Within rev-vdW-DF2, H$_2$O$_2$ adsorbed on a bare TiN(100) slab (coverage 0.86 per nm², reacted: split into 2 × OH (on Ti), 1 O-O bond opened) (remark: the same calculation in r2SCAN+rVV10 missed its lab check; other products may be lower) is found to have an E$_{ads}$ for reactive adsorption from the gas phase (negative if exothermic) of -5.48 eV.

Si(100)-(2×1) with one Cl on each dimer atom and adsorbed OH (coverage 0.85 per nm², reacted: its O on 2 Si, inserted into a surface bond, and in the surface 1 Si-Si bond opened) was studied in RPBE-D3//r2SCAN+rVV10 (remark: not checked against measurements; electrons probably enter the slab's conduction band, so it's sensitive to the cell and method; other products may be lower), where its E$_{ads}$ for reactive adsorption from the gas phase (negative if exothermic) equals -2.49 eV.